Calculations on (0001) cleavage with Ca replacing Ru atoms at the fracture plane in Ru in P6₃/mmc (1 Ca per 4 primitive in-plane unit cells (planar density 3.95 × 10¹⁴ cm⁻²), electrically neutral cell, fracture plane between layers initially 2.13 Å apart) with PBEsol on rescaled r2SCAN geometries (remark: not checked against measurements) yield a change in the rigid work of separation per Ca atom (from the pure crystal's) of -1.62 eV, a peak traction (in rigid separation, estimated at r2SCAN's peak opening) of 34.0 GPa and a relative change in the peak traction (from the pure crystal's, estimated at r2SCAN's peak opening) of -19.3 %.